compound & symmetry & theory & result \\
\hline
Na$_{3}$Ba$_{2}$PaS$_{6}$ & No. 12 & r²SCAN + SOC & spin-splitting energy ΔE (VB) 0.00 meV; linear-in-k valence-band spin-splitting parameter 0.00 eV Å; conduction-electron spin splitting 0.00 meV; linear spin-splitting coefficient of the conduction band 0.00 eV Å \\
BaPdZnSb$_{2}$ & No. 129 & r²SCAN+rVV10 & density of states at the Fermi energy including spin-orbit interaction 0.27 per eV per atom \\
Rb3Zn2MnF9 & P-3m1 & r²SCAN+U & electron band mass 0.48 m₀ \\
Ni₂NdSb₂ & P4/nmm, No. 129 & r2SCAN meta-GGA & unscreened free-carrier plasma energy ħω_p 3.87 eV; smallest principal value of unscreened ħω_p 3.41 eV; lowest plasmon energy 15.34 eV; solar-weighted absorptance of an optically thick sample 45 %; fraction of daylight transmitted by a 10-nm-thick film 27 %; hyperbolic bandwidth 0.00 eV \\